{"formula": "ZnCdHg₆Te₈", "sg": "Pm, no. 6", "xc": "PBEsol", "enthalpy of mixing ΔH_mix from the Pmn21 end members CdHg₃Te₄ and ZnHg₃Te₄ [meV/atom]": 1.708}